We ran PBEsol on AlGaScN3 (space group P3m1) (ε_[1-100] = +0.5%, uniaxial) and found that its minimum optical phonon frequency ω_min at the Γ point (imaginary modes negative) is 130.3 1/cm, its directionally averaged lattice thermal conductivity κ_L at 300 K is 10.02 W/m·K, its κ_lat ⊥ c at 300 K is 11.21 W/m·K, its lattice contribution to the c-axis thermal conductivity at 300 K is 7.648 W/m·K and its mean phonon thermal conductivity κ_ph at 300 K, excluding phonon-isotope scattering is 10.05 W/m·K.